Calculated properties

RPBE on rescaled r²SCAN geometries predicts that He at a vacancy trap on the Al sublattice of Al₃Ru₂ [I4/mmm] (the lowest of the inequivalent Al sites, He next to 9 Al and 5 Ru, including the vacancy's formation, He taken from He gas, removed Al referred to the pure element) (remark: not checked against measurements) has an energy of solution ΔE_sol (ZPE not included) of 4.63 eV and a solution energy with zero-point vibrational energy (ZPVE) evaluated at the r2SCAN level of 4.72 eV. PBEsol on r²SCAN geometries gives one impact of a neutral 25 eV Ar atom on bare TiN(100) (incident along the normal, aimed at a point 0.1 Å from the highest Ti atom, on a line that passes 0.10 Å from Ti 0.2 Å below the top and 0.10 Å from N 2.2 Å below the top, slab at 0 K, at the moment of the greatest force on the projectile) (remark: not checked against measurements; one trajectory, not a mean) an E_pot relative to the resting slab plus the isolated projectile of 14.93 eV. rev-vdW-DF2 gives an ordered monolayer of the carboxylic acid C7H5F9O2 (R-COOH → RCOO* + ½ H2, R = 1H,1H,2H,2H-perfluorohexyl) on adsorbate-free Cu(100) surface (2.25 molecules per nm², 1 per cell) (remark: this kind of calculation missed its lab check) a ML thickness (top atom of uncoated substrate to top atom of film, leaving out H) of 7.3 Å. HSE06+D3(BJ)//r²SCAN+rVV10 gives a 2-atom In nanocluster on the CH₃-capped Si(111) surface, one CH₃ per top Si atom (lowest form found, unreacted with the surface) (remark: the same calculation in r2SCAN+rVV10 missed its lab check) an island binding energy per atom with respect to well-separated adatoms (> 0 if bound) of 0.61 eV, an E_detach (one atom to an isolated adatom) of 1.23 eV and a per-atom atomisation energy of the adsorbed cluster into gas-phase atoms, leaving the clean slab of 1.00 eV.